DFT results

BaSrSbH in Cmcm was studied in HSE, where its magnetic moment equals 0.00 Bohr magnetons per atom.

Within GGA-PBE, hexagonal Sc2WB6 in P6/mmm, no. 191 is found to have a magnetic moment of 0.00 Bohr magnetons per atom.

trigonal Fe2UO6 in P-31m, no. 162 was studied in r²SCAN+U, where its magnetic moment equals 0.00 Bohr magnetons per atom.

Within r²SCAN, CrRh2O6 in P42/mnm is found to have a magnetic moment of 0.01 Bohr magnetons per atom.

Within r²SCAN+U, monoclinic Li2Mn3O6 in C2/m, no. 12 is found to have a magnetic moment of 0.00 Bohr magnetons per atom.

orthorhombic Bi2O3 in Pnma, no. 62 was studied in r²SCAN+rVV10, where its magnetic moment equals 0.00 Bohr magnetons per atom.

Within r²SCAN, HfAl in Pm-3m is found to have a magnetic moment of 0.00 Bohr magnetons per atom.

monoclinic CaFeO(AsO4) in C2/c, no. 15 was studied in r²SCAN+rVV10, where its magnetic moment equals 0.00 Bohr magnetons per atom.